{"formula": "polydymite (trinickel tetrasulfide)", "case": "(111)-oriented surface, top layer Ni, then Ni and 3 S", "xc": "r2SCAN", "work function [eV]": 4.36}
{"formula": "La₄NiSn₈", "sg": "Pmm2", "case": "(010)-oriented surface, top layer La₂Sn₄, then La₂NiSn₄", "xc": "r2SCAN", "work function [eV]": 3.65}
{"formula": "CoGa₅", "sg": "I4/mcm", "case": "(110)-oriented surface, top layer 2 Ga, then Ga", "xc": "r2SCAN", "work function [eV]": 4.60}
{"formula": "L12 NbIr₃", "case": "(110)-oriented surface, top layer a half layer of Ir, then NbIr", "xc": "r2SCAN", "work function [eV]": 4.45}
{"formula": "La₄PTe₂S", "sg": "P2/m", "case": "(111)-oriented surface, top layer 2 La, then PTe₂S", "xc": "r2SCAN+rVV10", "work function [eV]": 2.68}
{"formula": "B1 holmium monoselenide", "case": "(100)-oriented surface, top layer HoSe, then HoSe", "xc": "r2SCAN", "work function [eV]": 2.75}
{"formula": "YbAgSi", "sg": "P6̄2m", "case": "(101̄0)-oriented surface, top layer a half layer of Ag, then YbAgSi", "xc": "r2SCAN", "work function [eV]": 3.88}
{"formula": "Ni₂₀AlB₁₄", "sg": "Fm3̄m", "case": "(111)-oriented surface, top layer B, then 3 Ni", "xc": "r2SCAN", "work function [eV]": 5.21}
{"formula": "kesterite-type copper magnesium tin selenide", "case": "(110)-oriented surface, top layer Se, then CuMg", "xc": "r2SCAN", "work function [eV]": 5.41}
{"formula": "YbFe₂Ge₂", "sg": "I4/mmm", "case": "(103)-oriented surface, top layer Fe, then Ge", "xc": "r2SCAN", "work function [eV]": 4.12}
{"formula": "B2 PdAl", "sg": "Pm3̄m", "case": "(111)-oriented surface, top layer a half layer of Pd, then Al", "xc": "r2SCAN", "work function [eV]": 4.53}
{"formula": "CaLa₃O₄Se₃", "sg": "Amm2", "case": "(013)-oriented surface, top layer 2 O, then CaSe₂", "xc": "r2SCAN", "work function [eV]": 4.42}